First-principles data

Mo3TaS8 (Pmm2), uniaxial [001] strain of -1.6% | PBE+D3(BJ) | volume 17 Å³/atom